Compound; Symmetry; Case; Functional; Remark; Result
reduced-density amorphous InGaZnO₄ (ρ = 4.75 g cm⁻³); -; "O atom (bonded to 1 In, 1 Ga and 2 Zn; 3.12 Å from the defect) at an O vacancy (charge 0; the missing O was bonded to 3 In and 1 Ga; nearest metals In at 1.6 Å, In at 2.2 Å, In at 2.5 Å, Ga at 2.6 Å and Zn at 3.4 Å)"; LAK on r²SCAN geometries; "such values missed their lab check; a learned potential made the glass; the sign means little, as η is near 1"; quadrupole coupling C_Q of ¹⁷O 2.50 MHz
dissociative electron attachment to gas-phase SiH₂=NH forming SiHNH⁻ + H; -; parent molecule: silanimine; PBE0-D3(BJ)//ωB97X-D3(BJ); not checked against measurements; thermochemical threshold energy at 0 K 1.67 eV
adsorbed SiI₄ on an unsupported MoS₂ monolayer; -; 0.72 intact molecules per nm²; r²SCAN+rVV10; -; "deformation energy of the surface 0.00 eV; deformation energy of the adsorbate 0.00 eV; interaction energy of the deformed adsorbate and surface -0.55 eV; nonlocal dispersion term of the adsorption energy -0.44 eV; zero-point energy change on adsorption 0.01 eV; highest harmonic wavenumber of the adsorbate 407 cm-1"
rutile GeO₂; P4₂/mnm; nitrogen incorporated on the oxygen sublattice (NO), q = -1, defect density 1×10²⁰ cm⁻³, without phonon-carrier scattering, orientational average; r²SCAN + T-matrix and Boltzmann transport; "this method missed its lab check on dopants that give free carriers; the defect's scattering is probably a little low"; "lattice thermal conductivity at 300 K (free paths limited by boundaries to 20 nm) 14.8 W/(m K); lattice thermal conductivity at 300 K (free paths limited by boundaries to 100 nm) 27.1 W/(m K); lattice thermal conductivity at 300 K (free paths limited by boundaries to 1000 nm) 41.8 W/(m K)"
hydroxylated wurtzite ZnO(0001) surface with 5.6 OH per nm² in bridge sites; -; "Cl atom (bonded to Mo, and to Zn of the surface; Cl-Mo 2.48 Å, Cl-surface Zn 2.42 Å) of intact adsorbed MoO2Cl2, surface coverage 0.92 nm⁻²"; HSE06 ΔSCF on r²SCAN+rVV10 geometries; "not checked against measurements; the slab has an unscreened polarization field; partly dissociated, with a bond stretched by over 18%; a bond of the surface opens"; core-level Cl 2p3/2 binding-energy shift (relative to Cl bonded to Mo in gaseous MoO2Cl2) -4.09 eV
Ni(111)/wz-Al₀.₇₅Sc₀.₂₅N(0001)/Ni(111) heterostructure under short-circuit conditions; -; 8 cation planes thick, ordered alloy with zigzag chains of the rarer cation, fcc Ni strained to fit the film, abrupt single-domain model, at the interface that the polarization points away from; r²SCAN+rVV10; not checked against measurements; "distance from the film's outermost cations to the electrode's first plane 2.38 Å; buckling of the electrode's first plane 0.21 Å; Bader charge of the nearer half of the electrode 2.62 e/nm²; mean magnetic moment in the electrode's first plane 0.78 μB; mean Bader charge of the film's outermost N -1.97 e; greatest height of the film's N beyond its outermost cations 0.69 Å"
wurtzite Al₀.₇₅Sc₀.₂₅N doped with 16.7% Y on the cation sites; -; (0001)-oriented film at 0% biaxial strain, single Al₂₈Sc₁₂Y₈N₄₈ special quasirandom structure, monodomain; DFT (PBEsol); not checked against measurements; "elastic constant C11 252 GPa; elastic constant C12 142 GPa; elastic constant C13 127 GPa; elastic constant C33 172 GPa; elastic constant C44 86 GPa"
F on O's site in amorphous Ga2O3; -; Fermi level at the conduction band minimum, against ½F2 and ½O2; HSE06 hybrid DFT; "a learned potential made the glass; not checked against measurements"; "standard deviation over sites of the formation energy (charge +1) 0.39 eV; standard deviation over sites of the formation energy (charge -1) 0.35 eV"